Computed values

| crystal | space group | case | functional | mean density of states in a window of roughly ±0.4 eV centred on EF [states/eV per atom] |
|---|---|---|---|---|
| Sr₄Zn | Pm-3m | Al on the Zn site (Al_Zn), substituted fraction x = 1/8 | DFT-PBEsol | 1.330 |
| SrAgIn₂ | Cmcm | neutral Sr vacancy (V_Sr), 32-atom supercell | DFT (r2SCAN) | 0.390 |
| TaAl | P63/mmc | neutral Ta vacancy, 36-atom cell | DFT-PBEsol | 0.607 |
| TiNbMo6 | Amm2 | neutral Ti-on-Nb antisite, 32-atom cell | hybrid DFT (HSE06) | 0.579 |